formula & space group & case & method & result \\
\hline
MgHgO2 & Pmmn & - & r2SCAN meta-GGA & density ρ 8.602 g/cm3; cell parameter a 3.207 Å \\
trigonal GeSi₂ & #164 & +3% (0001) biaxial strain & DFT-LDA & computed band gap 0.28 eV \\
cubic ThO₂ & #225 & uniaxial strain ∥ [111]: -2.25%, transverse dimensions constant & MS0 & elastic strain energy 7.840 meV/atom; σ (uniaxial, tension positive) -7.434 GPa \\
NiAs-type NbS & - & uniaxial strain ∥ [11̄00]: +2%, transverse dimensions constant & HSE06 hybrid DFT & lowest optical phonon frequency at Γ (imaginary shown as negative) 144.5 1/cm \\
monoclinic In₂PAs & #11 & - & DFT (PBEsol) & ΔHf -0.07 eV atom⁻¹ \\
monoclinic InHOSe & #11 & cell parameters taken from LuHOSe & DFT-LDA & computed band gap 0.00 eV \\
monoclinic Sc₂Sr₂O₅ & #12 & - & DFT (PBEsol) & ΔHf -3.22 eV atom⁻¹ \\
CaWO4 & I41/a & +1.12% shear strain between [110] and [001] & PET-MAD-S 1.6 (machine-learned potential) & lowest optical phonon frequency at Γ (imaginary shown as negative) 86.41 1/cm \\